cubic ordered Al0.75Ga0.25P [P-43m] / HSEsol (remark: doubtful: it includes the strain energy of another functional's geometry) / energy of mixing from GaP and AlP in the F-43m structure 2.472 meV/atom
tetragonal ordered Al0.5Ga0.5P [P-4m2] / GFN1-xTB (tight binding) / energy of mixing from GaP and AlP in the F-43m structure -46.37 meV/atom
AlGa3P4 [P-43m] / GFN1-xTB (tight binding) / energy of mixing from GaP and AlP in the F-43m structure -34.48 meV/atom